## Ni2Pt, (010) surface slab, about 11 Å thick, with Fe for the outermost Ni
PBEsol+SOC results
net magnetization: 0.94 Bohr magnetons per atom